Computed values

Q: What does optB86b-vdW give for ferrous pyrophosphate in No. 12?
A: The highest spin magnetic moment among all atomic sites is 3.608 Bohr magnetons.

Q: What does HSE03 give for the (11-20) surface of PbRuTeO6 in P312 (10.5 Å film)?
A: The highest spin magnetic moment among all atomic sites is 1.494 Bohr magnetons.

Q: What does HISS give for neutral O at an interstitial site (O_i) in ZnCo2Rh9 in No. 123 (48-atom cell)?
A: The highest spin magnetic moment among all atomic sites is 2.543 Bohr magnetons.

Task: estimate the r²SCAN result for a (110) surface slab of Cu2MnRb2Te4 (about 8 Å thick (on the ordered crystal's own axes), with S for the outermost Te).
Answer: highest spin magnetic moment among all atomic sites 3.545 Bohr magnetons

Q: What does N12-SX give for the (110) surface plane of CrCs2F6 in No. 225 (6.3 Å film)?
A: The highest spin magnetic moment among all atomic sites is 1.808 Bohr magnetons.

Q: What does HSE give for Ba3PbV2O8 in Amm2?
A: The highest spin magnetic moment among all atomic sites is 0.870 Bohr magnetons.

Q: What does HSE give for LiCu3MnSe4 in P-43m?
A: The highest spin magnetic moment among all atomic sites is 3.913 Bohr magnetons.

Q: What does TM give for BaCaMnTe3 in Cmcm (remark: not the ground state)?
A: The highest spin magnetic moment among all atomic sites is 4.218 Bohr magnetons.